{"compound": "gas-phase reaction WF6(NH3) → WF6 + NH3", "method": "r2SCAN-D4//PBE0-D3(BJ)", "remark": "this method missed its lab check", "bond strength as the dissociation enthalpy at T = 298 K [kJ mol⁻¹]": 47.2}
{"compound": "the gas-phase reaction SiCl2(NHMe2) → SiCl2 + HNMe2", "method": "r2SCAN-D4//PBE0-D3(BJ)", "remark": "not checked against measurements", "bond strength as the dissociation enthalpy at T = 298 K [kJ mol⁻¹]": 120.5}
{"compound": "the gas-phase reaction Zr(NMe2)4(NH2Me) → Zr(NMe2)4 + MeNH2", "method": "ωB97M-V//PBE0-D3(BJ)", "remark": "not checked against measurements", "bond strength as the dissociation enthalpy at T = 298 K [kJ mol⁻¹]": 56.6, "Gibbs free energy of reaction at 298 K and 1 bar [kJ mol⁻¹]": 7, "Gibbs free energy of reaction at 500 K and 1 bar [kJ mol⁻¹]": -27, "Gibbs free energy of reaction at 700 K and 1 bar [kJ mol⁻¹]": -60}
{"compound": "gas-phase reaction Si(OH)(OtBu)3 → Si(OH)(OtBu)2 + OtBu", "method": "PBE0-D3(BJ)", "remark": "not checked against measurements", "bond strength as the dissociation enthalpy at T = 298 K [kJ mol⁻¹]": 498.3, "reaction entropy at 298 K and 1 bar [J/(mol K)]": 219}
{"compound": "gas-phase reaction WF4(OH)2 → WF3(OH)2 + F", "method": "r2SCAN-D4//PBE0-D3(BJ)", "bond strength as the dissociation enthalpy at T = 298 K [kJ mol⁻¹]": 486.8}
{"compound": "gas-phase reaction SiH3(OEt) → SiH2(OEt) + H", "method": "r2SCAN-D4//PBE0-D3(BJ)", "bond strength as the dissociation enthalpy at T = 298 K [kJ mol⁻¹]": 367.2}
{"compound": "gas-phase reaction Ti(OEt)4 → Ti(OEt)3 + OEt", "method": "r2SCAN-D4//PBE0-D3(BJ)", "remark": "not checked against measurements", "bond strength as the dissociation enthalpy at T = 298 K [kJ mol⁻¹]": 395.2}
{"compound": "gas-phase reaction GeCl4(C2H4) → GeCl4 + C2H4", "method": "r2SCAN-D4//PBE0-D3(BJ)", "remark": "not checked against measurements; a ligand is only loosely held", "bond strength as the dissociation enthalpy at T = 298 K [kJ mol⁻¹]": 4.5}
{"compound": "gas-phase reaction InMe2(OH) → InMe2 + OH", "method": "PBE0-D3(BJ)", "remark": "not checked against measurements", "bond strength as the dissociation enthalpy at T = 298 K [kJ mol⁻¹]": 376.0, "reaction entropy at 298 K and 1 bar [J/(mol K)]": 150}
{"compound": "gas-phase reaction Fe(dmbd)(CO)3 → Fe(dmbd)(CO)2 + CO", "system": "dmbd: 2,3-dimethylbutadiene", "method": "ωB97M(2)//PBE0-D3(BJ)", "remark": "this method missed its lab check; far from the other functionals; a ground state's spin is unsure", "bond strength as the dissociation enthalpy at T = 298 K [kJ mol⁻¹]": 333.9}
{"compound": "the gas-phase reaction LaCp2(NCO) → LaCp2 + NCO", "method": "r2SCAN-D4//PBE0-D3(BJ)", "remark": "not checked against measurements", "bond strength as the dissociation enthalpy at T = 298 K [kJ mol⁻¹]": 493.9}
{"compound": "the gas-phase reaction SeMe(SH) → SeMe + SH", "method": "CCSD(T)//PBE0-D3(BJ)", "remark": "not checked against measurements", "bond strength as the dissociation enthalpy at T = 298 K [kJ mol⁻¹]": 232.6}
{"compound": "gas-phase reaction GaCl2(SMe) → GaCl2 + SMe", "method": "PBE0-D3(BJ)", "remark": "not checked against measurements", "bond strength as the dissociation enthalpy at T = 298 K [kJ mol⁻¹]": 309.4, "reaction entropy at 298 K and 1 bar [J/(mol K)]": 162}
{"compound": "gas-phase reaction Ru(chd)(CO)3 → Ru(CO)3 + chd", "system": "chd: 1,3-cyclohexadiene", "method": "PBE0-D3(BJ)", "remark": "not checked against measurements", "bond strength as the dissociation enthalpy at T = 298 K [kJ mol⁻¹]": 269.0, "reaction entropy at 298 K and 1 bar [J/(mol K)]": 206}
{"compound": "gas-phase reaction TeCl(OtBu) → TeCl + OtBu", "method": "CCSD(T)//PBE0-D3(BJ)", "remark": "not checked against measurements; spin-orbit coupling is treated only roughly", "bond strength as the dissociation enthalpy at T = 298 K [kJ mol⁻¹]": 233.7}
{"compound": "gas-phase reaction HfF2Cl2 → HfF2Cl + Cl", "method": "CCSD(T)//PBE0-D3(BJ)", "remark": "not checked against measurements", "bond strength as the dissociation enthalpy at T = 298 K [kJ mol⁻¹]": 506.9}